Within HISS, the H2O/2OH defect from one additional water molecule in amorphous In-Ga-Zn-O (cation composition 1:1:2) (at a site beside a void where it rests at charge 0 as two hydroxyls, with O bonded to Ga at 1.88 Å, In at 2.18 Å, and O bonded to Zn at 1.99 Å, Ga at 2.06 Å, Zn at 2.09 Å, Fermi level at the conduction band minimum, against water vapour) (remark: a learned potential made the glass; not checked against measurements, and a related check on crystals missed; without dispersion; one site in one model) is found to have a formation energy (charge 0) of -0.61 eV.